DFT (r2SCAN) run on LuNaSe₂ (space group R-3m) finished: volume = 25 Å³/atom
DFT (PBEsol) run on BAlPSb (space group P-4m2) finished: formation energy = 0.1 eV/atom
MVS run on Ru2VO6 (space group P42/mnm) finished: density of states within about 0.4 eV of the Fermi level = 0.601 states/eV per atom
AM05 run on BaYCu2Ga2 (space group P-3m1) finished: density of states within about 0.2 eV of the Fermi level = 0.690 states/eV per atom
hybrid DFT (HSE06) run on ZnCs₂ClI₃ (space group Immm) finished: density = 4.233 g/cm³, mean distance to the nearest neighbour = 3.038 Å, lattice constant a = 5.367 Å, lattice constant b = 5.848 Å, lattice constant c = 18.68 Å, mean distance from the Zn site to its 6 nearest neighbours = 2.791 Å
WC run on Au₂Cu₃Pd₃ (space group Cmmm), (001) plane strained biaxially by +2% finished: density of states within about 0.2 eV of the Fermi level = 0.460 states/eV per atom, energy relative to the unstrained cell = 4.296 meV/atom, mean in-plane stress, positive in tension = 2.046 GPa
DFT (LDA) run on Zr2Mo3WO16 (space group P1), +0.5% biaxial strain in the (001) plane finished: calculated smallest direct gap = 2.906 eV
optB88-vdW run on SnS (space group P21/m), +2% biaxial strain in the (001) plane, other dimensions held finished: hole mass (harmonic mean over directions) = 0.206 m_e; vs experiment: unstrained SnS (orthorhombic, Pnma): hole mass 0.95 m_e (density-of-states)